triclinic CaCo₃O₁₂V₄ (#1) / r2SCAN+U (remark: without LO-TO splitting) / highest optical phonon frequency at Γ: 732 cm^-1